Calculated properties

At the HSE06 on r²SCAN geometries level, a Zn atom (bonded to 4 O; 3.87 Å from the defect) at an O vacancy (charge 0; the missing O was bonded to 1 In, 2 Ga and 1 Zn; nearest metals In at 1.2 Å, Ga at 1.7 Å, Ga at 2.3 Å, Zn at 2.6 Å and In at 3.6 Å) in amorphous InGaZnO4 generated with a cooling rate of 270 K/ps (remark: such values missed their lab check; a learned potential made the glass) shows a C_Q(⁶⁷Zn) of 30.8 MHz.